Simulation summary

Rh(acac)(cod)/O2/NH3 process for thermal Rh ALD on Rh(111), doses: 10 Pa for 2 s then 100 Pa for 10 s then 100 Pa for 10 s, with 5 s purges, acac: acetylacetonate, cod: 1,5-cyclooctadiene by a mean-field microkinetic model on r²SCAN+rVV10//rev-vdW-DF2 (worse than guessing on published processes) (remark: this model missed its lab check; the model has no sink for the precursor's carbon, so any that stays limits growth; the slab's lower magnetic state isn't used; self-limited growth, with solid C favoured) -> net growth per cycle (GPC) of Rh at 200 °C 1.0 atoms/nm²
thermal ALD of RhSi on silicon-terminated RhSi(011) (MnP structure type, b < a < c) with bis(ethylene)(cyclopentadienyl)rhodium as the precursor followed by SiH3Cl as the co-reactant, doses: 10 Pa for 2 s then 100 Pa for 10 s, with 5 s purges by a mean-field microkinetic model on optB88-vdW//rev-vdW-DF2 (worse than guessing on published processes) (remark: this model missed its lab check; the model has no sink for the precursor's carbon, so any that stays limits growth; some by-products' volatility is assumed; no growth of RhSi, with solid SiC favoured; that may be false, as this functional puts deposition too far uphill) -> net growth per cycle (GPC) of Rh at 100 °C 0.00 atoms/nm², net growth per cycle (GPC) of Si at 100 °C 0.00 atoms/nm², net growth per cycle (GPC) of Rh at 200 °C 0.00 atoms/nm², net growth per cycle (GPC) of Si at 200 °C 0.00 atoms/nm²